We ran r2SCAN on Sb_Pb in thallium lead iodide (TlPbI3) (space group Cmcm, No. 63) (1 of 6 replaced) and found that its calculated maximum gap around the Fermi energy is 1.828 eV and its calculated HOMO-LUMO gap is 0.000 eV. When undoped TlPbI3 (Cmcm) is measured, the band gap is 2.3 eV.

When a (100)-oriented film of AsCuSe2 (thickness ≈ 8 Å, indices referred to the ordered cell, Sb substituted for the outermost As) is calculated with r2SCAN, the VBM depth below vacuum is 4.74 eV.

We ran HSE06 on Vac_F⁰ (2-fold site) in K2NiF4-type potassium tetrafluorozincate (35-atom supercell, referenced to the pure elements) (remark: doubtful: it includes the strain energy of another functional's geometry) and found that its E_form is 6.06 eV.

When Vac_Sn⁰ in AgSn3Zr5 (space group P6_3/mcm, No. 193) (36-atom supercell) is calculated with OFR2, the mean density of states in a window of roughly ±0.4 eV centred on E_F is 0.750 states/eV per atom.

We ran r2SCAN on the (001) surface of ScNb2O6 (space group P21/c) (11.3 Å film) and found that its VBM depth below vacuum is 5.04 eV.

When zinc orthotitanate (Zn2TiO4) (space group Imma, No. 74) is calculated with PBE0-1/3, the calculated maximum gap around the Fermi energy is 4.731 eV and the calculated HOMO-LUMO gap is 4.731 eV. Measurements on Zn2TiO4 (cubic inverse spinel, Fd-3m) find an optical gap of 3.44 eV (direct Tauc plot, phase assigned within multiphase powder, diffuse reflectance Tauc plot).

When plutonium oxyfluoride (PuOF) (space group P4/nmm, No. 129) is calculated with SevenNet-0 (machine-learned potential), the formation energy from the elements is -3.48 eV atom⁻¹.

We ran r2SCAN+rVV10 on Ta_Mo in MoN3Y (space group C2/c, No. 15) (1 of 8 replaced) and found that its total magnetic moment per cell is 1 μB and its largest atomic spin magnetic moment is 0.554 μB.

We ran PBEsol on the (100) face of molybdenum monoboride (MoB) (space group I4_1/amd, No. 141) (6.2 Å thick film) and found that its mean density of states in a window of roughly ±0.2 eV centred on E_F is 0.707 states/eV per atom.

When CuIn2Sb2(001) surface (space group P2_1/c, No. 14) (5.6 Å thick film) is calculated with HISS+SOC, the work function Φ is 4.07 eV.

When Ga_Ge (site 2 of 3) in Ge6Mn6Zr (space group P6/mmm, No. 191) (with 16.7% gallium) is calculated with PBEsol, the a is 5.033 Å, the length of lattice vector c is 8.068 Å, the ⟨d⟩ from the doped site to its 6 NNs is 2.508 Å and the per-atom volume change ΔV/V_0 is 0.151 %.

When the (11-20) surface of NaCrSe2 (space group R3m) (7.4 Å film) is calculated with PBEsol+DMFT, the calculated band-gap energy is 0.32 eV.